Formula & Symmetry & Method & Cell volume per atom [Å^3/atom] \\
\hline
K$_{2}$LiFe$_{3}$P$_{4}$ & #72 & r²SCAN+rVV10 & 19.8 \\